{"formula": "Na2FeCO7P", "sg": "No. 11", "xc": "r²SCAN+U", "calculated band gap Eg [eV]": 2.45}
{"formula": "BaPt2In2", "sg": "I4/mmm", "xc": "r2SCAN", "CIELAB lightness L*": 74, "a* value": 10, "CIE 1976 b* coordinate": -1, "C*": 10}
{"formula": "RhMn2Cr", "sg": "No. 123", "xc": "r2SCAN", "net spin moment [μB/atom]": 1.25}
{"formula": "Mn2ZnNa2O6", "sg": "No. 12", "xc": "r²SCAN+U", "avg. Bader vol. (Na) [Å3]": 8.1, "avg. Bader vol. (Zn) [Å3]": 8.6, "avg. Bader vol. (Mn) [Å3]": 6.8, "avg. Bader vol. (O) [Å3]": 13.6}
{"formula": "CaYMg2", "sg": "P4/mmm", "xc": "r2SCAN", "unscreened Drude plasma energy [eV]": 4.16, "smallest eigenvalue of the unscreened plasma frequency tensor [eV]": 3.71, "lowest plasmon frequency [eV]": 10.67, "negative of the ratio of the real to the imaginary part of the permittivity at 633 nm": 0.32, "absorptance averaged over the solar spectrum in the opaque limit [%]": 40, "visible light transmittance of a 10 nm film [%]": 37}
{"formula": "Ba2TeO5", "sg": "No. 15", "xc": "r2SCAN", "shortest Te–O distance [Å]": 1.89, "shortest Ba–O distance [Å]": 2.60}
{"formula": "Ti4Mn3Cu", "sg": "P4/mmm", "xc": "r2SCAN", "μ_0M_s [T]": 0.20, "spin polarization at the Fermi level [%]": -31}
{"formula": "GaRu6Nb5", "sg": "No. 12", "xc": "r2SCAN", "average QTAIM charge of Nb [e]": 1.17, "average QTAIM charge of Ru [e]": -1.03, "average QTAIM charge of Ga [e]": 0.31}
{"formula": "K3As", "sg": "No. 194", "xc": "r²SCAN+rVV10 shifted to the HSE06 gap", "n(E ⊥ c) at 589 nm": 3.21, "index of refraction along c at a wavelength of 589 nm": 3.30}
{"formula": "TlHgRbTe", "sg": "No. 216", "xc": "r²SCAN+rVV10", "shortest Hg–Tl distance [Å]": 3.55, "shortest Rb–Hg distance [Å]": 3.55, "shortest Rb–Te distance [Å]": 3.55}
{"formula": "Sc3Au2Ga3", "sg": "P-62m", "xc": "r2SCAN", "wavelength of the dip in R(λ) [nm]": 460, "R_min at the reflectivity dip [%]": 46}
{"formula": "Zn11Tb3", "sg": "No. 71", "xc": "r2SCAN", "partial DOS of Tb 5d states at EF per eV and Tb atom": 1.05, "partial DOS of Zn 3d states at EF per eV and Zn atom": 0.010}
{"formula": "ordered Na2Cd0.5Zn0.5Si2O6", "sg": "No. 5", "xc": "r2SCAN", "volume per atom [A^3/atom]": 13.2}
{"formula": "RhNiMg4", "sg": "No. 123", "xc": "r2SCAN", "interband contribution to ε2 at 3 eV": 13, "interband contribution to ε2 at 5 eV": 3.8}
{"formula": "NaBaP3O9·3H2O", "sg": "No. 2", "xc": "r2SCAN", "shortest H–O distance [Å]": 0.96, "shortest P–O distance [Å]": 1.48, "shortest Na–O distance [Å]": 2.34, "shortest Ba–O distance [Å]": 2.70}
{"formula": "CaCrP2O7", "sg": "P-1", "xc": "r²SCAN+U", "hole effective mass at 5° from the b axis [m₀]": 18, "m* of holes at 11° from the normal to (100) [m₀]": 34}
{"formula": "ordered Cu3In0.5Ga0.5", "sg": "No. 25", "xc": "r2SCAN", "unscreened Drude plasma energy [eV]": 8.14, "smallest eigenvalue of the unscreened plasma frequency tensor [eV]": 7.64, "lowest plasmon frequency [eV]": 12.94, "negative of the ratio of the real to the imaginary part of the permittivity at 633 nm": 3.4, "absorptance averaged over the solar spectrum in the opaque limit [%]": 21, "visible light transmittance of a 10 nm film [%]": 57}
{"formula": "TmFe2O4", "sg": "C2/m", "xc": "r²SCAN+U", "net moment of the non-4f electrons [μB per formula unit]": 0.00}
{"formula": "NiPd2O2(SeO4)", "sg": "C2/c", "xc": "r²SCAN+U shifted to the HSE06 gap", "long-wavelength index of refraction": 3.65, "optical dielectric constant": 13.4, "refractive index at a wavelength of 589 nm": 3.88, "zero-frequency electronic birefringence Δn(0)": 1.480, "birefringence (λ = 589 nm)": 1.065, "direct absorption onset at α = 1 μm⁻¹ [eV]": 1.03}
{"formula": "MgZn2Br6·6H2O", "sg": "No. 71", "xc": "r²SCAN+rVV10", "K0 [GPa]": 18}
{"formula": "CaK8Se6", "sg": "No. 121", "xc": "r²SCAN+rVV10", "avg. Bader vol. (K) [Å3]": 21.0, "avg. Bader vol. (Ca) [Å3]": 16.9, "avg. Bader vol. (Se) [Å3]": 43.7}
{"formula": "Sc6GeSi2Se3", "sg": "No. 12", "xc": "r2SCAN", "interband contribution to ε2 at 3 eV": 10, "interband contribution to ε2 at 5 eV": 7.8}
{"formula": "InRu4Sc5", "sg": "No. 123", "xc": "r2SCAN", "partial DOS of Sc 3d states at EF per eV and Sc atom": 0.44, "partial DOS of Ru 4d states at EF per eV and Ru atom": 0.37, "partial DOS of In 5s states at EF per eV and In atom": 0.028, "partial DOS of In 5p states at EF per eV and In atom": 0.43}
{"formula": "Y2Fe3", "sg": "Cmce", "xc": "r2SCAN", "volume per atom [A^3/atom]": 19.0}